Simulation summary

formula; system; theory; remark; result
non-crystalline In–Ga–Zn oxide with [In]:[Ga]:[Zn] = 4:2:3; "O atom (bonded to 3 Ga and 1 Zn; 4.00 Å from the defect) at interstitial H (charge -1; as a hydroxyl; nearest metals Zn at 2.7 Å, Ga at 2.7 Å, Zn at 2.7 Å, In at 2.8 Å and In at 3.0 Å)"; r²SCAN; "such values missed their lab check; a learned potential made the glass; metals trap two of the electrons, and in HSE06 such forms are almost never as stable as charge +1; includes a lasting rearrangement of the glass"; "¹⁷O quadrupolar coupling constant C_Q 2.43 MHz; asymmetry parameter η of the electric field gradient tensor 0.72"
a-InGaZnO4 (low density, 5.24 g/cc); O atom (bonded to 2 In and 1 Ga at 1.81 to 2.31 Å), undefected host, quenched structure no. 3; r²SCAN with semicore states; "such values missed their lab check; a learned potential made the glass"; ¹⁷O quadrupolar coupling constant C_Q 5.50 MHz
amorphous In-Ga-Zn oxide (In:Ga:Zn = 3:1:2); "O atom (bonded to 1 In, 1 Ga and 2 Zn; 3.62 Å from the defect) at interstitial H (charge +1; as a hydroxyl; nearest metals Zn at 2.3 Å, Zn at 2.3 Å, Zn at 2.5 Å, In at 2.6 Å and In at 2.7 Å)"; HSE06 on r²SCAN geometries; "such values missed their lab check; a learned potential made the glass"; ¹⁷O quadrupolar coupling constant C_Q -3.86 MHz
amorphous Ga2O3; O atom (bonded to 2 Ga at 1.77 to 1.80 Å), undefected host, quenched structure no. 1; r²SCAN; "such values missed their lab check; a learned potential made the glass"; "¹⁷O quadrupolar coupling constant C_Q -7.35 MHz; asymmetry parameter η of the electric field gradient tensor 0.28"
non-crystalline In–Ga–Zn oxide with [In]:[Ga]:[Zn] = 1:1:2; O atom (bonded to 3 Zn at 1.88 to 1.91 Å), undefected host, quenched structure no. 2; r²SCAN; "such values missed their lab check; a learned potential made the glass"; "¹⁷O quadrupolar coupling constant C_Q 4.76 MHz; asymmetry parameter η of the electric field gradient tensor 0.02"
amorphous In-Ga oxide (In:Ga = 3:1); "O atom (bonded to 4 In; 3.57 Å from the defect) at an O vacancy (charge +2; the missing O was bonded to 4 In; nearest metals In at 2.3 Å, In at 2.3 Å, In at 2.5 Å, In at 3.0 Å and In at 3.2 Å)"; HSE06 on r²SCAN geometries; "such values missed their lab check; a learned potential made the glass; includes a lasting rearrangement of the glass"; ¹⁷O quadrupolar coupling constant C_Q -2.90 MHz
In-Zn-O in the amorphous phase (In:Zn at. ratio 2:1); "O atom (bonded to 2 In and 2 Zn; 3.46 Å from the defect) at interstitial H (charge -1; as a hydroxyl; nearest metals Zn at 2.2 Å, In at 2.6 Å, Zn at 2.9 Å, In at 3.1 Å and In at 3.1 Å)"; LAK on r²SCAN geometries; "such values missed their lab check; a learned potential made the glass; the structure isn't a minimum in HSE06; it may ionize in a larger cell; metals trap two of the electrons, and in HSE06 such forms are almost never as stable as charge +1; includes a lasting rearrangement of the glass"; ¹⁷O quadrupolar coupling constant C_Q -2.54 MHz
amorphous In-Ga-Zn oxide (In:Ga:Zn = 5:1:3); "O atom (bonded to 4 In; 2.54 Å from the defect) at an O vacancy holding one H (charge +1; as H on metal; the missing O was bonded to 3 In and 1 Zn; nearest metals Zn at 1.8 Å, In at 2.2 Å, In at 2.3 Å, In at 2.5 Å and In at 3.6 Å)"; HSE06 on r²SCAN geometries; "such values missed their lab check; a learned potential made the glass"; ¹⁷O quadrupolar coupling constant C_Q 2.70 MHz
non-crystalline In–Ga–Zn oxide with [In]:[Ga]:[Zn] = 2:1:1; O atom (bonded to 1 In and 2 Ga at 1.89 to 2.17 Å), undefected host, quenched structure no. 5; LAK on r²SCAN geometries; "such values missed their lab check; a learned potential made the glass"; ¹⁷O quadrupolar coupling constant C_Q 5.38 MHz
non-crystalline In–Ga–Zn oxide with [In]:[Ga]:[Zn] = 5:1:6; "O atom (bonded to 2 In and 2 Zn; 3.10 Å from the defect) at an O vacancy holding one H (charge +1; as H on metal; the missing O was bonded to 3 In; nearest metals In at 2.1 Å, In at 2.3 Å, In at 2.6 Å, In at 2.9 Å and In at 3.3 Å)"; LAK on r²SCAN geometries; "such values missed their lab check; a learned potential made the glass"; ¹⁷O quadrupolar coupling constant C_Q -1.17 MHz
In-Ga-O in the amorphous phase (In:Ga at. ratio 1:1); "O atom (bonded to 2 In and 1 Ga; 2.73 Å from the defect) at an O vacancy (charge +2; the missing O was bonded to 1 In and 3 Ga; nearest metals In at 2.0 Å, Ga at 2.3 Å, Ga at 2.5 Å, Ga at 2.6 Å and Ga at 2.9 Å)"; HSE06 on r²SCAN geometries; "such values missed their lab check; a learned potential made the glass; the sign means little, as η is near 1"; ¹⁷O quadrupolar coupling constant C_Q 4.80 MHz
amorphous In-Ga-Zn oxide (In:Ga:Zn = 1:3:6); "O atom (bonded to 2 Ga and 1 Zn; 3.71 Å from the defect) at an O vacancy holding two H (charge +2; as one H on metal and a hydroxyl; the missing O was bonded to 1 Ga and 3 Zn; nearest metals Ga at 1.7 Å, Zn at 2.0 Å, Zn at 2.1 Å, Zn at 2.4 Å and Ga at 3.3 Å)"; LAK on r²SCAN geometries; "such values missed their lab check; a learned potential made the glass; includes a lasting rearrangement of the glass"; ¹⁷O quadrupolar coupling constant C_Q 4.05 MHz